{"compound": "LaYCdZn", "space_group": "P4mm", "method": "r²SCAN", "density of states within about 0.2 eV of the Fermi energy [states/eV per atom]": 1.026, "avg. Fermi velocity vF [10⁵ m/s]": 2.301, "isotropically averaged Drude plasma energy [eV]": 2.938, "Drude ħω_p (ab-plane component) [eV]": 2.931, "intraband plasma frequency ωp (E ∥ c) [eV]": 2.952, "orientation-averaged ρλ product [10⁻¹⁶ Ω m²]": 17.96}
{"compound": "zirconium vanadium carbide (Zr4V2C3)", "space_group": "P31m, no. 157", "method": "mBEEF", "density of states within about 0.2 eV of the Fermi energy [states/eV per atom]": 0.980}
{"compound": "V-Zn compound V5Zn", "space_group": "Cmmm, no. 65", "method": "HSE06", "density of states within about 0.2 eV of the Fermi energy [states/eV per atom]": 0.702}
{"compound": "Ni-Bi compound NiBi2", "space_group": "C2/m, no. 12", "system": "at p = 1.5 GPa", "method": "WC", "density of states within about 0.2 eV of the Fermi energy [states/eV per atom]": 0.449}
{"compound": "BaCu3O4", "space_group": "Cmmm", "system": "+3% biaxial strain in the (010) plane", "method": "BEEF-vdW", "density of states within about 0.2 eV of the Fermi energy [states/eV per atom]": 0.281, "spin polarization near the Fermi level [%]": 7.01, "maximum local spin moment [μB]": 0.325, "strain energy per atom [meV atom⁻¹]": 11.32, "⟨σ∥⟩ (tension positive) [GPa]": 3.884}
{"compound": "Pb2GeSn", "space_group": "Pmm2, no. 25", "system": "at p = 3 GPa", "method": "r²SCAN", "density of states within about 0.2 eV of the Fermi energy [states/eV per atom]": 0.192}
{"compound": "CoMn7", "space_group": "Fm-3m", "system": "on the lattice of CoNi7", "method": "HSE12", "density of states within about 0.2 eV of the Fermi energy [states/eV per atom]": 0.186, "spin polarization near the Fermi level [%]": 12.62, "maximum local spin moment [μB]": 3.772}
{"compound": "MoPt", "space_group": "P-6m2", "system": "on the lattice of MoRu", "method": "optB88-vdW", "density of states within about 0.2 eV of the Fermi energy [states/eV per atom]": 0.733, "avg. Fermi velocity vF [10⁵ m/s]": 5.918, "isotropically averaged Drude plasma energy [eV]": 7.324, "Drude ħω_p (ab-plane component) [eV]": 7.510, "intraband plasma frequency ωp (E ∥ c) [eV]": 6.939, "orientation-averaged ρλ product [10⁻¹⁶ Ω m²]": 6.113}
{"compound": "Ag-Zr compound AgZr", "space_group": "P-3m1, no. 164", "method": "TM", "density of states within about 0.2 eV of the Fermi energy [states/eV per atom]": 0.867}
{"compound": "Ge2Sn", "space_group": "I-4m2", "method": "TPSS", "density of states within about 0.2 eV of the Fermi energy [states/eV per atom]": 0.056}
{"compound": "Y6SnSiC2", "space_group": "Fm-3m, no. 225", "method": "HSE06", "density of states within about 0.2 eV of the Fermi energy [states/eV per atom]": 0.373, "shear modulus (VRH average) [GPa]": 70.87, "polycrystalline Young's modulus (Hill) [GPa]": 168.1, "C11 [GPa]": 200.8, "C12 [GPa]": 33.24, "C44 [GPa]": 63.36}
{"compound": "WPt", "space_group": "P4/nmm", "method": "r²SCAN", "density of states within about 0.2 eV of the Fermi energy [states/eV per atom]": 0.535, "avg. Fermi velocity vF [10⁵ m/s]": 5.480, "isotropically averaged Drude plasma energy [eV]": 6.091, "Drude ħω_p (ab-plane component) [eV]": 6.925, "intraband plasma frequency ωp (E ∥ c) [eV]": 3.921, "orientation-averaged ρλ product [10⁻¹⁶ Ω m²]": 9.556}
{"compound": "MgYSn2", "space_group": "P4/mmm", "method": "r²SCAN", "density of states within about 0.2 eV of the Fermi energy [states/eV per atom]": 0.435, "avg. Fermi velocity vF [10⁵ m/s]": 7.468, "isotropically averaged Drude plasma energy [eV]": 6.620, "Drude ħω_p (ab-plane component) [eV]": 7.039, "intraband plasma frequency ωp (E ∥ c) [eV]": 5.689, "orientation-averaged ρλ product [10⁻¹⁶ Ω m²]": 11.18}
{"compound": "V2W3CN4", "space_group": "P3m1", "method": "r²SCAN+rVV10", "density of states within about 0.2 eV of the Fermi energy [states/eV per atom]": 0.391}
{"compound": "Ta-Nb-Ru-Pt compound TaNbRu4Pt2", "space_group": "I4/mmm, no. 139", "method": "optB86b-vdW", "density of states within about 0.2 eV of the Fermi energy [states/eV per atom]": 0.823}
{"compound": "thallium iridium telluride (TlIrTe2)", "space_group": "P-3m1, no. 164", "method": "rSCAN", "density of states within about 0.2 eV of the Fermi energy [states/eV per atom]": 0.215, "avg. Fermi velocity vF [10⁵ m/s]": 4.113}